Simulation summary

## SrRhSn [P4/nmm]
DFT (PBEsol) results
second-order elastic constant C33: 68.23 GPa
second-order elastic constant C44: 23.42 GPa
ν (Hill average): 0.270
isotropic aggregate VP: 3.637 km s⁻¹
vt (polycrystal): 2.041 km s⁻¹
elastic Debye temperature θD: 231.3 K

## Na3MoO3F3 [R3]
hybrid DFT (HSE06) results
calculated VBM–CBM gap: 5.59 eV

## Ca3NSb [P63/mmc]
WC results
calculated lowest direct band-gap energy E_dir: 0.840 eV

## Zr3Se2Te4 [P-3m1]
r²SCAN+D3(BJ) results
lowest ω_opt(Γ) (< 0 if imaginary): 20.81 cm^-1

## AgCuCdSnSe2S2 [P1]
DFT (PBEsol) results
heat of formation: -0.35 eV atom⁻¹

## TiGeSi2O8 [Immm], +0.8% biaxial strain in the (001) plane
DFT (PBEsol) results
lowest ω_opt(Γ) (< 0 if imaginary): 117.4 cm^-1
direction-averaged optical dielectric constant: 4.855
mean long-wavelength refractive index: 2.204

## Y3CuAl3Ge2 [P-62m]
DFT (r2SCAN) results
heat of formation: -0.74 eV atom⁻¹

## Ba2Lu2Ag2SeS5 [Cm]
DFT (PBEsol) results
bulk modulus: 63 GPa

## MgYZn4 [P6/mmm]
MACE-MPA-0 (machine-learned potential) results
second-order elastic constant C44: 28.19 GPa
ν (Hill average): 0.250
isotropic aggregate VP: 4.394 km s⁻¹
vt (polycrystal): 2.536 km s⁻¹
elastic Debye temperature θD: 315.5 K

## Be2Zn3CdSe2S2Te2 [P1]
DFT (r2SCAN) results
average distance between S and its 4 nearest neighbours: 2.325 Å

## Ba2SrIn2As2P2 [Cm]
DFT (PBEsol) results
volume per atom: 28.1 Å3/atom

## FeB-type HfSi [Pnma], (100)-plane biaxial strain: +1.5%
optB86b-vdW results
calculated VBM–CBM gap: 0.00 eV